Simulation summary

formula	symmetry	functional	result	experiment
orthorhombic RuBr3Cl	Cmcm	r²SCAN+rVV10	energy above hull 0.0 meV/atom; cohesive energy 2.96 eV/atom; density 4.76 g/cm³	-
monoclinic La2AuAl	P2_1/m	r²SCAN	formation energy -0.62 eV/atom	-
monoclinic Ca6ZnGa3	P2_1/m	r²SCAN	nearest neighbours (Ca–Zn) 3.00 Å; nearest neighbours (Ca–Ga) 3.02 Å; nearest neighbours (Ga–Ga) 3.11 Å	-
monoclinic Rb3Sr(PO4)2	C2/m	r²SCAN	mean Bader basin volume (Rb) 25.2 Å³; mean Bader basin volume (Sr) 16.6 Å³; mean Bader basin volume (P) 2.8 Å³; mean Bader basin volume (O) 17.4 Å³	-
triclinic BiZr3F15	P-1	r²SCAN	nearest neighbours (Zr–F) 1.99 Å; nearest neighbours (Bi–F) 2.28 Å	-
hexagonal Ti2At3Cl3	P-62m	r²SCAN+rVV10	formation energy -1.31 eV/atom	-
La6TcBr10	P-1	r²SCAN+rVV10	distance to the next valence band of its spin 0.01 eV	-
BaAuGa	P213	r²SCAN	states at the Fermi level per eV per atom of its element (Ba 5d) 0.28; states at the Fermi level per eV per atom of its element (Au 5d) 0.036; states at the Fermi level per eV per atom of its element (Ga 4s) 0.014; states at the Fermi level per eV per atom of its element (Ga 4p) 0.29	-
monoclinic La6SnAs2Se3	C2/m	r²SCAN+rVV10	wavelength (dip in reflectance) 610 nm; reflectance (dip in reflectance) 24 %	-
rhombohedral ordered NaHg0.5Cd0.5Br3	R3	r²SCAN+rVV10	formation energy -1.15 eV/atom	-
Sr3FeRhO6	R-3c	r²SCAN+U	energy above hull 0.0 meV/atom; density 5.88 g/cm³	-
LaPt2In	P63/mmc	r²SCAN	nearest neighbours (Pt–In) 2.78 Å; nearest neighbours (La–Pt) 3.12 Å	-
CaScSn	Pnma	r²SCAN	magnetic moment 0.33 μB/atom	-
Y2ScZrN4	P2/m	r²SCAN	formation energy -2.02 eV/atom	-
rhombohedral NaNi2IO6	R3	r²SCAN+U	mean Bader charge (Na) 0.88 e; mean Bader charge (Ni) 1.35 e; mean Bader charge (I) 3.57 e; mean Bader charge (O) -1.19 e	-
tetragonal zinc aluminum selenide	I-4	r²SCAN	bulk over shear modulus 1.63; longitudinal sound speed 4.37 km/s; transverse sound speed 2.54 km/s; mean sound speed 2.82 km/s; Debye temperature 290 K; minimum lattice thermal conductivity 0.63 W/(m K)	-
Cs2Rb2BeAs2	R-3m	r²SCAN+rVV10	electrons per atom (filled shells, Cs 5p) 6.0; band centre from the valence band top (filled shells, Cs 5p) -9.44 eV; electrons per atom (filled shells, Rb 4p) 6.0; band centre from the valence band top (filled shells, Rb 4p) -12.04 eV; electrons per atom (filled shells, As 4s) 1.6; band centre from the valence band top (filled shells, As 4s) -9.15 eV	-
C11H12O2	P-1	r²SCAN+rVV10 shifted to the HSE06 gap	refractive index at 589 nm (at 37° from c) 1.57; refractive index at 589 nm (at 37° from a) 1.87; refractive index at 589 nm (at 37° from b) 1.94	-
Ag3Sn	Cmcm	r²SCAN	formation energy 0.02 eV/atom	Ag3Sn (Pmmn): formation enthalpy = -16.8 kJ/mol (298 K)
Ba2Ga2Al	C2/m	r²SCAN	elastic constant (C11) 55.0 GPa; elastic constant (C12) 27.7 GPa; elastic constant (C13) 11.2 GPa; elastic constant (C22) 48.7 GPa; elastic constant (C23) 10.9 GPa; elastic constant (C33) 77.5 GPa	-
rhombohedral SrCa2MgAg4	R-3m	r²SCAN	mean Bader charge (Sr) 1.31 e; mean Bader charge (Ca) 1.34 e; mean Bader charge (Mg) 1.38 e; mean Bader charge (Ag) -1.34 e	-
orthorhombic RhIn3	Cmcm	r²SCAN	electrons per atom (filled shells, Rh 4d) 8.5; band centre from the Fermi level (filled shells, Rh 4d) -2.42 eV; electrons per atom (filled shells, In 5s) 1.1; band centre from the Fermi level (filled shells, In 5s) -5.57 eV; electrons per atom (filled shells, In 5p) 1.9; band centre from the Fermi level (filled shells, In 5p) -3.65 eV	-
CsSrCl3	P4/mbm	r²SCAN+rVV10	gap slope with pressure 148 meV/GPa; calculated gap slope with log volume -3.47 eV; calculated least direct gap slope with log volume -2.28 eV; hydrostatic bulk modulus 23.5 GPa	-
Au2SnSb	P4/mmm	r²SCAN	resistivity times mean free path along worst axis 8.33 ×10⁻¹⁶ Ω m²	-